crystal  space group  theory  shortest wavelength with anomalous dispersion in a waveguide [nm]
Sr3CdO4  Cmmm  MPB, on r²SCAN with the gap of HSE06  721